[optB86b-vdW] CV2, (10-10) film, about 10 Å thick, with W for the outermost V: D(E) averaged from about 0.2 eV below to about 0.2 eV above EF = 0.592 states/eV per atom
[DFT-PBE] PtSn4 (Ccce), (001) surface, 12.8 Å film: D(E) averaged from about 0.2 eV below to about 0.2 eV above EF = 0.473 states/eV per atom
[DFT-PBEsol] (0001)-oriented ordered Sn0.5Ge0.5 surface (R-3m, #166), 21.2 Å film, hydrogen-capped (remark: doubtful): D(E) averaged from about 0.2 eV below to about 0.2 eV above EF = 0.028 states/eV per atom
[optB88-vdW] NbO, (110)-oriented slab, about 8 Å thick: D(E) averaged from about 0.2 eV below to about 0.2 eV above EF = 0.707 states/eV per atom
[DFT (r2SCAN)] ordered TiSi0.5Ge0.5 (C2/m, #12): D(E) averaged from about 0.2 eV below to about 0.2 eV above EF = 0.512 states/eV per atom
[DFT (r2SCAN)] HfNbCN (R3m), (11-20) surface, 9.6 Å film (remark: doubtful): D(E) averaged from about 0.2 eV below to about 0.2 eV above EF = 0.266 states/eV per atom
[DFT (r2SCAN)] (11-20)-oriented CuAg surface (P3m1, #156), 6.9 Å film: D(E) averaged from about 0.2 eV below to about 0.2 eV above EF = 0.268 states/eV per atom
[DFT-PBEsol] (11-20)-oriented CuCoSi4 surface (R-3m, #166), 3.8 Å film: D(E) averaged from about 0.2 eV below to about 0.2 eV above EF = 0.384 states/eV per atom
[DFT (LDA)] (11-20)-oriented Ti2NCl surface (P-6m2, #187), 9.0 Å film: D(E) averaged from about 0.2 eV below to about 0.2 eV above EF = 0.729 states/eV per atom
[DFT-PBE] CoPdGeSi (P21), (100) surface, 14.1 Å film: D(E) averaged from about 0.2 eV below to about 0.2 eV above EF = 0.529 states/eV per atom
[DFT-PBE] AuCuSn2 (P-6m2): D(E) averaged from about 0.2 eV below to about 0.2 eV above EF = 0.348 states/eV per atom, Hill shear modulus = 26.75 GPa, Hill-averaged Young's modulus = 71.75 GPa, second-order elastic constant C11 = 100.2 GPa, second-order elastic constant C12 = 69.82 GPa, second-order elastic constant C13 = 50.77 GPa
[DFT (r2SCAN)] Mo2W (P-3m1, #164): D(E) averaged from about 0.2 eV below to about 0.2 eV above EF = 0.502 states/eV per atom, average vF = 8.013 10⁵ m/s
[DFT-PBE] Co2AlSi2 (P-3m1), (0001) surface, 18.5 Å film: D(E) averaged from about 0.2 eV below to about 0.2 eV above EF = 0.283 states/eV per atom
[DFT (LDA)] VPt3Se8 (P-3m1), sheet, 2 layers: D(E) averaged from about 0.2 eV below to about 0.2 eV above EF = 0.343 states/eV per atom, spin polarization P close to the Fermi level = 71.12 %, maximum local spin moment = 1.566 Bohr magnetons
[DFT-PBE] (11-20)-oriented Nb2CO surface (P-6m2, #187), 6.0 Å film: D(E) averaged from about 0.2 eV below to about 0.2 eV above EF = 0.726 states/eV per atom
[rev-vdW-DF2] (0 1 0)-oriented ordered In0.75Ga0.25Te surface (P-1, #2), 13.9 Å film: D(E) averaged from about 0.2 eV below to about 0.2 eV above EF = 0.258 states/eV per atom
[DFT-PBE] (0 0 1)-oriented C49-TiSi2 surface, 8.9 Å film: D(E) averaged from about 0.2 eV below to about 0.2 eV above EF = 0.342 states/eV per atom
[DFT (r2SCAN)] hexagonal close-packed Zr: D(E) averaged from about 0.2 eV below to about 0.2 eV above EF = 0.853 states/eV per atom, average vF = 3.376 10⁵ m/s
[WC] WMoN (I41md): D(E) averaged from about 0.2 eV below to about 0.2 eV above EF = 0.645 states/eV per atom
[SCAN] ZrSi, (010)-oriented slab, about 10 Å thick, with Pt for the outermost Zr: D(E) averaged from about 0.2 eV below to about 0.2 eV above EF = 0.433 states/eV per atom
[DFT-PBE] (0 0 1)-oriented fcc Pt surface, 3.9 Å film: D(E) averaged from about 0.2 eV below to about 0.2 eV above EF = 1.893 states/eV per atom
[DFT-PBE] Cd (Fm-3m), (001) surface, 13.5 Å film (remark: doubtful): D(E) averaged from about 0.2 eV below to about 0.2 eV above EF = 0.387 states/eV per atom
[DFT (LDA)] SnTiS4 (C2/m, #12), two-dimensional (2D) nanosheet, 1 layer: D(E) averaged from about 0.2 eV below to about 0.2 eV above EF = 0.166 states/eV per atom
[DFT-PBEsol] C54 TiGe2 (Fddd), (010) surface, 10.7 Å film: D(E) averaged from about 0.2 eV below to about 0.2 eV above EF = 0.536 states/eV per atom
[DFT (LDA)] TiSeTe (P3m1, #156), two-dimensional (2D) nanosheet, 1 layer: D(E) averaged from about 0.2 eV below to about 0.2 eV above EF = 0.461 states/eV per atom
[DFT (LDA)] (0 1 0)-oriented ordered Sn0.5Ge0.25Si0.25 surface (Cm, #8), 11.0 Å film (remark: doubtful): D(E) averaged from about 0.2 eV below to about 0.2 eV above EF = 0.355 states/eV per atom
[DFT-PBEsol] Al3Zn2 (C2/m, #12): D(E) averaged from about 0.2 eV below to about 0.2 eV above EF = 0.355 states/eV per atom
[DFT-PBE] Sc2Pt3Si2 (Pbam), (010) surface, 4.4 Å film: D(E) averaged from about 0.2 eV below to about 0.2 eV above EF = 0.627 states/eV per atom
[DFT (LDA)] (1 1 0)-oriented SnMgS2 surface (P4/mmm, #123), 11.2 Å film: D(E) averaged from about 0.2 eV below to about 0.2 eV above EF = 0.021 states/eV per atom
[DFT (r2SCAN)] CdAu2Ca, (110)-oriented slab, about 7 Å thick (remark: doubtful): D(E) averaged from about 0.2 eV below to about 0.2 eV above EF = 0.399 states/eV per atom
[AM05] Cr (Im-3m, #229): D(E) averaged from about 0.2 eV below to about 0.2 eV above EF = 0.678 states/eV per atom, average vF = 5.387 10⁵ m/s
[DFT (r2SCAN)] (1 0 0)-oriented W2Ti surface (Fmmm, #69), 4.7 Å film (remark: doubtful): D(E) averaged from about 0.2 eV below to about 0.2 eV above EF = 0.865 states/eV per atom